Calculations on the gas-phase DEA pathway from MoF(OH) to the fragment anion OH⁻ and its neutral counterpart MoF with r²SCAN-D4//ωB97X-D3(BJ) (remark: not checked against measurements) yield a thermochemical threshold at 0 K of 2.50 eV. With LC-ωPBE-D3(BJ)/SMD//B3LYP-D4, we obtain for the aqueous cleavage of the Si-O bond of Si(OH)2-O in the ring Si(OH)2O(Si(OH)2O) (a cluster model of strained SiO2) by acid hydrolysis with H3O⁺ (explicit solvation by 3 further H2O, 1 mol dm⁻³ etchant, by an associative mechanism) (remark: this method missed its lab check; the vibrations don't confirm a saddle; probably too high, as the hydronium must stay beside the bond) a ΔG(separated reactants → TS2) for Si–O bond cleavage with 2 transfers of H at 25 °C of 44.3 kJ mol⁻¹. Calculations on Si-doped t-HfO2 (P42/nmc, 6.25% Si on cation sites) (stress-free, Hf30Si2O64 SQS supercell, one configuration) with DFT (LDA) (remark: the same calculation in r2SCAN+rVV10 missed its lab check; the tetragonal cell is distorted, and is tetragonal only on average; the cell is held, and may deform if free; functionals disagree widely) yield a mean static dielectric constant at fixed strain of 43.4, a lowest eigenvalue of the clamped static dielectric tensor of 19.8, a middle principal static relative permittivity at fixed strain of 46.4 and a highest principal component of the static clamped-strain permittivity of 64.2. With scalar-relativistic MP2, we obtain for the bromine–tin neutral-atom pair in isolation (lowest-energy state found, with respect to the isolated atoms) (remark: not checked against measurements) an interatomic potential at 0.4 Å of 5009.2 eV, an interatomic potential at 0.45 Å of 3524.0 eV, an interatomic potential at 0.5 Å of 2549.0 eV, an interatomic potential at 0.6 Å of 1446.8 eV, an interatomic potential at 0.7 Å of 874.4 eV and an interatomic potential at 0.8 Å of 534.4 eV. With DFT (r2SCAN), we obtain for vacant O site in amorphous In–Ga–Zn oxide (In:Ga:Zn = 4:1:1) (174-atom cell, configuration 7, Fermi energy at the conduction band edge, ½O2 reference) (remark: a learned potential made the glass; not checked against measurements) an E_f + E_m (lowest formation energy, long-range migration barrier), q = +2 of 2.86 eV. Calculations on Nb substituting for Ti at the 180° domain wall on (100) in tetragonal BaTiO3 (a and b locked to those of SrTiO3, defect with q = +1 at (0.5, 0.5, 0.5) (non-polar parent cell, fractional), A_wall = 65 Å² per defect) with r²SCAN+rVV10 yield a shortest bond length of Nb at its most favourable position at the domain wall of 1.91 angstrom, a Bader charge on Nb at the lowest-energy domain-wall site of 2.81 e, a minimum bond length at Nb in the domain where the defect is lowest in energy of 1.90 angstrom and a net Bader charge of Nb in the lower-energy domain of 2.81 e. Calculations on a parallel bilayer of WSe2 in AbA BcB stacking (at -4% biaxial strain, sites lettered from the bottom, anions in capitals) with rev-vdW-DF2 with spin-orbit coupling (remark: not checked against measurements) yield a valence band maximum at the K point with respect to the top-surface vacuum level of -4.980 eV, a contribution of layer 1 from the bottom to the valence band maximum of 1 %, a contribution of layer 2 from the bottom to the valence band maximum of 99 %, a CB edge position (0.56 of the way from the zone centre to K) vs. top vacuum level of -4.090 eV, a projected weight of the lowest-energy conduction band state on layer 1 from the bottom of 56 % and a projected weight of the lowest-energy conduction band state on layer 2 from the bottom of 44 %. Calculations on the etch step (*O)2Si(OH)2 + COF2(g) → (*O)2SiF(OH) + COF(OH)(g) (COF2 replacing OH) on hydroxylated α-quartz SiO2(0001) surface with a geminal silanol density of 9.7 OH/nm² (simulation cell with a 1.44 nm² cross-section parallel to the surface) with ωB97M-V//r²SCAN+rVV10 with a CCSD(T) cluster correction (remark: r2SCAN+rVV10 missed its lab check on barriers) yield an activation energy from the adsorbed state of 1.38 eV, an E_TS relative to the separated reactants of 1.05 eV, an E_TS − E_products(ads) of 2.29 eV and a largest cumulative energy rise from any state to a later one on the reaction and desorption pathway of 1.38 eV. With r²SCAN + harmonic transition-state theory, we obtain for regular O site near the interface between amorphous InGa3Zn2O8 and amorphous HfO2 on top of it (6.3 Å into the amorphous InGa3Zn2O8 from interface 2, total charge +1, reaction: O-H → H on another O, sought towards the channel's middle) (remark: one path at one site in one model; the products have a lower arrangement; only H's modes are counted, with one too many at the saddle; no tunnelling; not checked against measurements) a factor by which the reverse reaction is faster with hydrogen than with deuterium at 125 °C of 1.3 and a factor by which the reverse reaction is faster with hydrogen than with deuterium at 400 °C of 1.2. Calculations on Mn substituting for S in free-standing monolayer 2H-WS2 with hybrid DFT (HSE06) (remark: such sites, shapes and spins missed their lab check) yield a Bader charge on Mn (q = -1) of 0.72 e. Calculations on a Ga dangling bond with two As and one O back-bond near the Al2O3/Ga-terminated GaAs(001) interface (0.8 Å into the GaAs from interface 1, the upper cation-terminated (001) face of GaAs against Al2O3, total charge 0, reaction: Ga• + H2O → Ga-OH + H) with LC-ωPBE (remark: one path at one site in one model; the released atom ends up bonded, not free; an end point may not be fully relaxed; not checked against measurements) yield an energy of the reaction-path starting point relative to the neutral dangling bond and H2O at infinite separation of -0.48 eV. With ωB97M-V//ωB97X-D3(BJ), we obtain for the gas-phase DEA channel CH2=CHCN + e⁻ → CH2CCN⁻ + H (parent molecule: acrylonitrile) (remark: not checked against measurements) a thermochemical threshold at 0 K of 2.50 eV.